Computed values

CoV (Pm-3m) was studied in r2SCAN, where its Young's modulus equals 269 GPa. Within r2SCAN+U+rVV10, NiCa2O3Cl (P4/nmm) is found to have a Young's modulus of 117 GPa. Within r2SCAN+rVV10, SnCdCuAgSe4 (I-4) is found to have a Young's modulus of 45 GPa. orthorhombic CuSrO2 was studied in r2SCAN, where its Young's modulus equals 125 GPa. Mo2ScO6 (P21/c) was studied in r2SCAN+rVV10, where its Young's modulus equals 281 GPa.